Simulation summary

Formula & Space group & Case & Functional & Result \\
\hline
Pt$_{2}$Cu & P6$_{3}$/mmc & - & r²SCAN & shear elastic modulus 79 GPa; Young's modulus E 212 GPa \\
MgCd$_{2}$GeTe$_{2}$Se$_{2}$ & P3m1 & - & r²SCAN+rVV10 & density ρ 5.48 g/cm³; energy above the convex hull of competing phases 129 meV/atom; E$_{coh}$ per atom 2.94 eV per atom \\
bismuth indate & Pnma & - & r²SCANh, of the electrons alone, at long wavelengths & birefringence Δn 0.055; refractive index (RI) 2.317 \\
InTi$_{3}$N$_{2}$ & P6$_{3}$/mmc & spin-orbit: if heavy & isotropic Eliashberg theory in r²SCAN & isotropic Eliashberg T$_{c}$ 7.5 K \\
BiAuS$_{2}$ & C2/m & temperature: 300 & Boltzmann equation in PET-MAD, on a structure that the potential relaxed and DFT didn't & average κ$_{L}$ at room temperature (MLIP, BTE) 0.80 W m-1 K-1; κ$_{L}$ along the highest-κ$_{L}$ direction (BTE, MLIP, 300 K) 1.13 W m-1 K-1; lattice thermal conductivity along the least conductive direction at room temperature (BTE, machine-learned potential) 0.29 W m-1 K-1; ratio of maximum to minimum directional lattice thermal conductivity at room temperature from the Boltzmann transport equation with a machine learning interatomic potential 3.91; isotopically pure mean κ$_{L}$ at room temperature (MLIP, BTE) 0.80 W m-1 K-1; MLIP-BTE average phonon linewidth normalized by frequency at room temperature 4.97 % \\
CrCo$_{20}$Sn$_{2}$B$_{6}$ & Fm-3m & - & r²SCAN & total magnetic moment per atom 0.66 μB per atom \\
2H-MoTe2 & P63/mmc & - & strained cells' levels (r²SCAN, without spin-orbit coupling) & conduction-band deformation potential 1.7 eV \\
orthorhombic lead(II) oxide & - & - & r²SCAN with the gap of HSE06, with independent particles & film extinction coefficient at 248 nm 1.53; real part of the film's complex refractive index at 248 nm 2.77 \\
ZrNbN & P4/nmm & - & r²SCAN & shear elastic modulus 104 GPa; Young's modulus E 268 GPa \\
CsHgGaTe3 & C2/c & temperature: 300 & r²SCAN & highest principal lattice thermal conductivity (LTC) at room temperature from an r2SCAN phonon BTE calculation 0.35 W m-1 K-1; isotope-pure κ$_{ph}$ at room temperature, averaged over directions (BTE, r2SCAN) 0.28 W m-1 K-1; proportion of heat-carrying phonon scattering due to four-phonon interactions in an r2SCAN BTE calculation at room temperature 22.6 %; phonon mean free path at 50% cumulative lattice thermal conductivity at room temperature (BTE, r2SCAN) 4.2 nm; lattice thermal conductivity κ$_{a}$ at room temperature from r2SCAN BTE calculations 0.34 W m-1 K-1; b-axis κ$_{l}$ at room temperature obtained by solving the BTE with the r²SCAN functional 0.35 W m-1 K-1 \\
gallium tantalate(1 1 0) surface & Pnc2 & - & r²SCAN & specific surface energy 1.64 J m-2 \\
Ge$_{3}$TeSe$_{2}$ & Pnma & - & r²SCAN+rVV10 & shear elastic modulus 18 GPa; Young's modulus E 43 GPa \\